Simulation summary

crystal & space group & system & functional & maximum host-atom displacement [Å] \\
\hline
orthorhombic Sr$_4$MoVO$_8$ & Cmmm & $\mathrm{Sr_{i}}$[0], cell size N$_{atoms}$ = 28 & DFT (r2SCAN) & 0.427 \\
tetragonal MgSc$_2$Zn & P4/mmm & $\mathrm{O_{i}}$[0], cell size N$_{atoms}$ = 32 & DFT (r2SCAN) & 0.446 \\
monoclinic Ga$_7$As$_3$Sb$_4$ & Cm & $\mathrm{Va_{As}}$[0] (site 2 of 3), cell size N$_{atoms}$ = 42 & DFT (r2SCAN) & 2.446 \\
monoclinic Sr$_2$ScSbO$_6$ & C2/m & $\mathrm{Va_{O}}$[0] (5-fold site), cell size N$_{atoms}$ = 30 & DFT (r2SCAN) & 0.244 \\
orthorhombic La$_3$YSb$_4$ & Cmmm & $\mathrm{He_{i}}$[0], cell size N$_{atoms}$ = 32 & DFT (r2SCAN) & 0.077 \\
Sr2HgGe & Fm-3m & neutral Ar interstitial, 32-atom cell & DFT (r2SCAN) & 0.992 \\
monoclinic Ga$_5$N$_2$As$_3$ & C2 & $\mathrm{Ga_{i}}$[0], cell size N$_{atoms}$ = 30 & DFT (r2SCAN) & 1.043 \\
orthorhombic Cs$_2$Li$_4$AsSb & Pmm2 & $\mathrm{Va_{Cs}}$[0] (16-fold site), cell size N$_{atoms}$ = 32 & DFT (r2SCAN) & 0.173 \\
tetragonal Hg$_2$Zn$_2$Se$_3$Te & P-4m2 & $\mathrm{H_{i}}$[0], cell size N$_{atoms}$ = 32 & DFT (r2SCAN) & 1.028 \\
hexagonal HfWRuC & P-6m2 & $\mathrm{W_{i}}$[0], cell size N$_{atoms}$ = 32 & DFT (r2SCAN) & 2.472 \\
trigonal In$_3$AlN$_3$P & P3m1 & $\mathrm{N_{i}}$[0], cell size N$_{atoms}$ = 32 & DFT (r2SCAN) & 1.017 \\
trigonal RbKTeF$_6$ & P3 & $\mathrm{Xe_{i}}$[0], cell size N$_{atoms}$ = 27 & DFT (r2SCAN) & 2.013 \\